Simulation summary

1. Ni2SeTe2(001) surface in P-1, t_film = 14.9 Å: r²SCAN density of states within about 0.2 eV of the Fermi level 0.657 states/eV per atom